{"formula": "Pd8As2P", "sg": "C2/m", "case": "(100) facet, 20.2 Å slab", "xc": "optB88-vdW", "near-Fermi-level density of states (DOS, window half-width ≈ 0.2 eV) [states/eV per atom]": 0.410}
{"formula": "orthorhombic cobalt diselenide", "sg": "Pnnm", "case": "nickel dopant on a cobalt site, 1 out of 8", "xc": "r²SCAN", "energy of substitution [eV]": 0.04}